DFT results

According to r²SCAN, Ni3Pb on amorphous SiO2 (remark: a learned potential made the glass) has an eWF of 4.121 eV, an electrode work function (WF) after interface cleavage of 4.066 eV and a rigid work of separation of 0.062 J m-2.